First-principles data

When Cd/GaAs(110) is calculated with r2SCAN with HSE06 band edges (remark: this method failed a lab check: a barrier's change between two contacts on one III–V crystal; this method failed a lab check: a barrier's change between two nitrides or other such compounds on Si or Ge), the electron barrier is 0.888 eV and the hole barrier is 0.338 eV. In experiments on Cd on GaAs, the Schottky barrier for electrons is 0.82 eV (film, 1e+16 carriers per cm³, MOCVD-grown GaAs, metal deposited in UHV, I-V).
We ran r2SCAN+rVV10 on monolayer BiOI on Cu(100) and found that its unrelaxed work of separation is 0.592 J/m², its spacing is 2.60 Å, its work function of the contact is 4.63 eV and its change of vacuum level on adding the sheet is -0.396 eV.
When Im-3m Li(100)/P-3m1 HfTe2(0001) is calculated with r2SCAN+rVV10, the work of separation is 1.08 J/m², the shortest distance across is 2.64 Å and the contact potential is -1.78 eV.
When Cmcm SrSn(010)/Fm-3m InTe(111) is calculated with r2SCAN+rVV10, the work of separation is 1.04 J/m², the shortest distance across is 3.18 Å and the contact potential is -3.02 eV.
We ran r2SCAN+rVV10 with HSE06 band edges on Pm-3m ThTe(110)/Fm-3m K2S(110), lattice match 2 (remark: this method failed a lab check: a barrier's change between two metals on one substrate) and found that its electron barrier is 0.238 eV and its hole barrier is 3.12 eV.
When Pm-3m K3AuO(110)/Pm-3m BaSnO3(110) is calculated with r2SCAN+rVV10, the work of separation is 0.558 J/m², the shortest distance across is 2.62 Å and the interface dipole is -3.02 eV.
We ran r2SCAN+rVV10 with HSE06 band edges on the Ama2 Sr2GeSe4(100)/Fm-3m MnS(100) interface and found that its valence offset (film less substrate) is -0.576 eV and its conduction offset (film less substrate) is -0.763 eV.
We ran r2SCAN+rVV10 on Pa-3 SrN2O6(110)/Pm-3m CsBr(110) and found that its work of separation is 0.337 J/m², its shortest distance across is 3.07 Å and its interface dipole is 0.901 eV.
When Pnma ThSe2(100) on P63/mmc MoTe2(0001) is calculated with r2SCAN+rVV10 with HSE06 band edges, the valence offset (film less substrate) is -0.815 eV and the conduction offset (film less substrate) is -0.973 eV.
We ran r2SCAN+rVV10 with HSE06 band edges on Fm-3m Pt(111)/P21/c Bi2O3(010) (remark: this method failed a lab check: a barrier's change between two metals on one substrate) and found that its electron barrier is 1.34 eV and its hole barrier is 1.72 eV.
We ran r2SCAN+rVV10 on Pnma Sr2Ge(001) on P2/c YTaO4(001) and found that its work of separation is 0.997 J/m², its shortest distance across is 2.42 Å and its interface dipole is -1.91 eV.
We ran r2SCAN+rVV10 on Fm-3m BaF2(110)/Fm-3m CaSe(100) and found that its work of separation is 0.650 J/m², its shortest distance across is 2.44 Å and its interface dipole is -2.45 eV.
When P63/mmc VP(10-10)/Cmce Ga(001) is calculated with r2SCAN+rVV10, the work of separation is 1.61 J/m², the shortest distance across is 2.33 Å and the contact potential is 0.638 eV.
When P63/mmc MoTe2(0001)/F-43m InP(100) is calculated with r2SCAN+rVV10, the work of separation is 0.334 J/m², the shortest distance across is 3.19 Å and the interface dipole is -0.344 eV.
We ran r2SCAN with HSE06 band edges on Be/InAlAs2(110) (remark: this method failed a lab check: a barrier's change between two contacts on one III–V crystal; this method failed a lab check: a barrier's change between two nitrides or other such compounds on Si or Ge) and found that its electron barrier is 0.248 eV and its hole barrier is 1.11 eV.
We ran r2SCAN+rVV10 on Cc Cu2SiS3(010)/P42/nmc HfO2(100) and found that its work of separation is 1.62 J/m², its shortest distance across is 1.64 Å and its interface dipole is 2.33 eV.